We ran DFT-r2SCAN on HfO2:Sr (Pca2₁, 6.25% cation-site substitution, 3.12% of O sites vacant for charge balance) ((001)-oriented film at -2% biaxial strain, single Hf30Sr2O62 special quasirandom structure, lowest unconstrained polarization-switching path found for 32 formula units) (remark: not checked against measurements; the path passes a structure below both polar states) and found that its switching barrier is 14.1 meV per formula unit.

We ran DFT-r2SCAN on a Ga atom (bonded to 4 O at 1.82 to 1.92 Å) (the higher in coupling of 2 such) in amorphous phase of In-Ga-Zn-O with 1:2:1 cation stoichiometry (defect-free quenched configuration #6) (remark: such values missed their lab check; a learned potential made the glass) and found that its quadrupole coupling C_Q of ⁷¹Ga is 24.6 MHz and its field-gradient asymmetry η is 0.84.